DFT results

- c-silicon, Cl interstitial, charge 0, spin 1/2, about C2 symmetry, nucleus: Si with 4 Si at 2.35 to 2.36 Å, 3.25 Å from the atom with the most spin, mean of 2 alike: HSE06 (remark: the cell is far too small for this state; sensitive to the k-mesh; the isotropic part lacks core polarization) principal ²⁹Si hyperfine value (smallest in size) -16.5 MHz, principal ²⁹Si hyperfine value (middle in size) -17.5 MHz, principal ²⁹Si hyperfine value (largest in size) -18.0 MHz
- 4H-silicon carbide [#186], substitutional Se on the C site, 4H polytype, charge +1, spin 1/2, on the hexagonal site of C, about Cs symmetry, nucleus: Si with 4 C at 1.88 to 1.90 Å, 2.68 Å from the atom with the most spin: HSE06 (remark: the isotropic part lacks core polarization) principal ²⁹Si hyperfine value (smallest in size) -0.26 MHz, principal ²⁹Si hyperfine value (middle in size) 5.65 MHz, principal ²⁹Si hyperfine value (largest in size) 5.94 MHz
- beta-silicon nitride, Rh interstitial, charge +2, spin 1/2, about Ci symmetry, nucleus: Si with 4 N at 1.70 to 1.78 Å, 2.81 Å from the atom with the most spin, mean of 2 alike: HSE06 (remark: the isotropic part lacks core polarization) principal ²⁹Si hyperfine value (smallest in size) 0.36 MHz, principal ²⁹Si hyperfine value (middle in size) 0.51 MHz, principal ²⁹Si hyperfine value (largest in size) -1.72 MHz
- zinc-blende gallium arsenide [#216], Si-vacancy pair (Si_As–Va_As), charge +1, spin 1/2, about Cs symmetry, nucleus: Si with 4 Ga at 2.35 to 2.42 Å, part of the defect, 6.15 Å from the atom with the most spin: HSE06 (remark: this charge is never the stable one; the isotropic part lacks core polarization) principal ²⁹Si hyperfine value (smallest in size) 0.84 MHz, principal ²⁹Si hyperfine value (middle in size) 1.17 MHz, principal ²⁹Si hyperfine value (largest in size) 1.44 MHz
- zircon (ZrSiO₄), vacant Zr site, charge -1, spin 1/2, about C1 symmetry, nucleus: Si with 4 O at 1.58 to 1.66 Å, 3.25 Å from the atom with the most spin: HSE06 (remark: this charge is never the stable one; the state is in doubt; the isotropic part lacks core polarization) principal ²⁹Si hyperfine value (smallest in size) -0.04 MHz, principal ²⁹Si hyperfine value (middle in size) 0.98 MHz, principal ²⁹Si hyperfine value (largest in size) 1.09 MHz
- Si2N2O [Cmc21], Mn on Si's site, charge -2, spin 5/2, about C1 symmetry, nucleus: Si with 1 O at 1.64 Å and 3 N at 1.64 to 1.75 Å, 3.21 Å from the atom with the most spin: HSE06 (remark: the isotropic part lacks core polarization) principal ²⁹Si hyperfine value (smallest in size) -2.80 MHz, principal ²⁹Si hyperfine value (middle in size) -3.04 MHz, principal ²⁹Si hyperfine value (largest in size) -4.24 MHz
- zinc-blende Si₀.₅Ge₀.₅ [#216], F-O pair (Fᵢ–Oᵢ), an ordered alloy, charge 0, spin 1/2, about Cs symmetry, nucleus: Si with 4 Ge at 2.39 to 2.40 Å, 5.95 Å from the atom with the most spin: HSE06 (remark: this charge is never the stable one; sensitive to the k-mesh; the isotropic part lacks core polarization) principal ²⁹Si hyperfine value (smallest in size) -15.2 MHz, principal ²⁹Si hyperfine value (middle in size) -16.0 MHz, principal ²⁹Si hyperfine value (largest in size) -23.4 MHz